DFT results

With r2SCAN meta-GGA, we obtain for KBaRhF6 [F-43m, No. 216] a mean Bader effective charge Q_B of K of 0.90 e, a mean Bader effective charge Q_B of Ba of 1.75 e, a mean Bader effective charge Q_B of Rh of 1.58 e and a mean Bader effective charge Q_B of F of -0.71 e.